First-principles data

m-HfO2, Ti-Zr pair (Ti_Hf–Zr_Hf), charge +1, spin 1/2, about C1 symmetry, nucleus: O with 1 Zr at 2.03 Å and 2 Hf at 2.07 to 2.15 Å, 2.75 Å from the atom with the most spin / HSE / isotropic ¹⁷O HFCC -6.08 MHz / uniaxial hyperfine constant b of the oxygen-17 nucleus (A∥ = a + 2b) -6.35 MHz / C_Q(¹⁷O) 0.86 MHz / asymmetry of the EFG tensor 0.48 / spin-up minus spin-down electron count in the atom's Voronoi cell 0.035 electrons / l = 0 projected spin population in the atom's PAW sphere 0.001 electrons
dangling bond of As3≡Ga• type near the In0.5Ga0.5As(110)/Al2O3 interface, 1.2 Å into the In0.5Ga0.5As from interface 1, the upper (110) face of In0.5Ga0.5As against Al2O3, total charge +1, reaction: Ga-H + H in a bond of the channel → bare Ga + H2 / r²SCAN (remark: one path at one site in one model; the bonds that change differ from those named; the reactants have a lower arrangement; only H's modes are counted; not checked against measurements) / ΔZPE of the forward barrier for H -0.069 eV / zero-point energy correction to the forward activation energy, with deuterium -0.049 eV / ΔZPE‡_rev (H) -0.067 eV / ΔZPE of the reverse barrier with deuterium -0.047 eV / ZPE correction to the reaction energy (H) -0.002 eV / reaction-energy shift from zero-point motion for ²H -0.002 eV
Zn(C2H5)2* → Zn(C2H5)* + C2H5* on Ru(0001) precovered with 9.8 O atoms/nm², lateral cell area: 1.02 nm² / optB88-vdW//rev-vdW-DF2 (remark: the same calculation in rev-vdW-DF2 missed its lab check on clean surfaces' barriers; the clean surface's value is doubtful; it binds differently on the clean surface) / coverage-induced shift of the transition-state energy from its clean-surface value, both relative to the gas phase -0.02 eV
decomposition of Ni(CH2CHCH2)2* to Ni(CH2CHCH2)* + CH2CHCH2* on the (110) face of NiAl terminated by both aluminum and nickel and carrying 12.8 Al adatoms per square nanometer, lateral cell area: 0.94 nm² / optB88-vdW//rev-vdW-DF2 (remark: the same calculation in rev-vdW-DF2 missed its lab check on clean surfaces' barriers; the surface itself rearranges; it binds differently on the clean surface; the top lies below the separated reactants or products) / coverage-induced shift of the transition-state energy from its clean-surface value, both relative to the gas phase -1.16 eV
the aqueous cleavage of the Si-Si bond of SiH2F-SiH3 (a cluster model of silicon) by water (helped by H3PO4), 3 further explicit waters, etchant at 1 mol/L, associative path / LC-ωPBE-D3(BJ)/SMD//B3LYP-D4 (remark: this method missed its lab check; in ωB97M-V/SMD it lies below a neighboring minimum, so is no barrier from that side) / free energy of the third transition state (2 hydrogen transfers) relative to the isolated reactants at 25 °C 102.0 kJ mol⁻¹
C (space group Fd-3m), Mo on C's site, charge +1, spin 1/2, about C2v symmetry, nucleus: C with 4 C at 1.50 to 1.56 Å, 2.63 Å from the atom with the most spin, mean of 4 alike / r2SCAN on HSE06 geometries / spin-up minus spin-down electron count in the atom's Voronoi cell 0.017 electrons
the second transition state in the aqueous cleavage of the Si-N bond of Si(CH2SiH3)(OH)2-NHSiH3 (a cluster model of SiCN) by H2F3⁻, 3 further explicit waters, etchant at 1 mol/L, associative path; at this point: Si-N breaks / B3LYP-D4/C-PCM / r(Si–N_leaving) 2.418 Å / imaginary frequency magnitude 121 cm-1
Al in place of Si at the coincidence-lattice heterointerface of C54 TiSi2(001) and N-terminated wurtzite AlN(000-1), substituting on the most open Si site, one solute atom per 0.79 nm², matched at 4:9 surface cells, rotated by 0.1°, AlN strained by 2.5% and 1.9%, with a the shortest axis and c the longest / r²SCAN (remark: not checked against measurements; an idealized interface, with no sites tried inside the AlN) / bulk-to-segregation-site energy difference for the solute, substitutional in bulk TiSi2 as reference (negative = exothermic segregation) -0.48 eV
amorphous In-Ga oxide (In:Ga = 1:2), O atom (bonded to 2 In and 2 Ga; to 1 In and 2 Ga without the defect; 2.49 Å from the defect) at an O vacancy holding one H (charge -1; as H on metal; the missing O was bonded to 2 In and 1 Ga; nearest metals In at 1.9 Å, In at 1.9 Å, Ga at 1.9 Å, In at 3.3 Å and Ga at 3.5 Å) / LAK on r2SCAN geometries (remark: such values missed their lab check; a learned potential made the glass; metals trap two of the electrons, and in HSE06 such forms are almost never as stable as charge +1) / ¹⁷O NMR quadrupolar coupling parameter C_Q 1.68 MHz
octafluorocyclobutane adsorbed on hydroxylated bixbyite Y2O3(111), with 3.1 bridging OH per nm², undissociated, 0.52 molecules/nm² / r2SCAN+rVV10 (remark: not checked against measurements) / ΔE_ads (negative means binding) -0.59 eV
Sc-substituted RhAl(110) (one Al replaced in the terminating Al/Rh plane) / rev-vdW-DF2 / perpendicular height of scandium measured from the outermost atoms of the clean surface 0.22 Å / deviation of the scandium atom from the regular lattice position 0.22 Å / nearest-neighbor Sc–Rh distance 2.68 Å / nearest-neighbor Sc–Al distance 3.04 Å / q_Bader(Sc) 1.44 e / maximum displacement of the host atoms 0.08 Å
amorphous mixed oxide of indium, gallium and zinc in the atomic proportions 1:3:6, Zn atom (bonded to 4 O; 3.16 Å from the defect) at an O vacancy with one H 2.5 Å away (charge -1; as H on metal; the missing O was bonded to 1 Ga and 2 Zn; the metals nearest to the vacant site are Zn at 1.3 Å, Ga at 1.7 Å, Ga at 2.8 Å, Zn at 2.9 Å and Zn at 3.4 Å) / r²SCAN (remark: not checked against measurements; a learned potential made the glass; metals trap two of the electrons, and in HSE06 such forms are almost never as stable as charge +1; without the cell's charged background, about 0.2 eV higher per unit of positive charge; with the core hole its sign may differ) / initial-state zinc 1s core-electron binding energy minus its mean value in the film without defects 0.03 eV / ΔE_B(Zn 1s, initial state) with respect to the same site in the defect-free cell 0.07 eV
diffusion of Au along the fcc Rh Σ5 (210)[001] symmetric tilt GB / r²SCAN (remark: this method missed its lab check) / energy of substitutional Au above the most favourable Au configuration there 0.00 eV / ΔE(Au_Rh–V_Rh) vs. the lowest-energy Au configuration there 1.04 eV / excess energy of interstitial or interstitialcy Au over the most favorable Au state there 1.21 eV
amorphous mixed oxide of indium, gallium and zinc in the atomic proportions 1:1:4, In atom (with a share of the trapped electrons; neighbours O at 2.17, 2.28, 2.29 and 2.44 Å; H at 2.02 Å; nearest metal In at 2.80 Å; 2.02 Å from the defect) at an O vacancy with one H 3.6 Å away (charge -1; as H on metal; the missing O was bonded to 2 In and 2 Zn; the metals nearest to the vacant site are In at 1.8 Å, In at 2.1 Å, Zn at 2.3 Å, Zn at 2.4 Å and In at 3.5 Å) / HSE06 ΔSCF on r2SCAN geometries (remark: not checked against measurements; a learned potential made the glass; it may ionize in a larger cell; metals trap two of the electrons, and in HSE06 such forms are almost never as stable as charge +1; without the cell's charged background, about 0.2 eV higher per unit of positive charge) / In 3d XPS binding energy shift vs. the mean over In atoms in the defect-free film -0.71 eV
hydroxylated anatase TiO2(001), with 4.7 terminal OH per nm², I atom (bonded to Ti of the surface) of reacted SiH2I2 (split into H2ISi (on O) and I (on Ti)), coverage 0.78 per nm² / HSE06 ΔSCF on r2SCAN+rVV10 geometries (remark: its lab check passed, but had no case like this; the real surface's full reconstruction is left out; other products may be lower) / I 3d5/2 BE (vs. E_vac of the adsorbate-free surface, one-point calibration to experiment) 624.21 eV
gas-phase dissociative electron attachment e⁻ + GaF3(OMe2) → GaF2(OMe2) + F⁻ / CCSD(T)//ωB97X-D3(BJ) (remark: not checked against measurements) / minimum energy thermochemically required for the reaction at 0 K 2.38 eV